First-principles data

## rhombohedral La3BiO3Se3 in R-3m
r2SCAN+rVV10 results
density: 6.65 g/cm³
energy above competing phases: 11 meV/atom
cohesive energy: 5.85 eV/atom

## cubic Mg4B6O12S in I-43m
r2SCAN results
density: 2.83 g/cm³
energy above competing phases: -4 meV/atom
cohesive energy: 6.17 eV/atom